Simulation summary

r²SCAN run on 4H-SiC, Cl_C–N_C center, 4H, q = 0, C site (4 × Si at 1.88–1.90 Å) (remark: such values missed their lab check) finished: initial-state ΔBE(C 1s) vs. defect-free crystal (single atom at r = 3.9 Å from defect center) = 0.36 eV, initial-state ΔBE(C 1s) vs. defect-free crystal (single atom at r = 4.0 Å from defect center) = -0.01 eV, initial-state ΔBE(C 1s) vs. defect-free crystal (single atom at r = 4.1 Å from defect center) = 0.13 eV, initial-state ΔBE(C 1s) vs. defect-free crystal (single atom at r = 4.5 Å from defect center) = -0.05 eV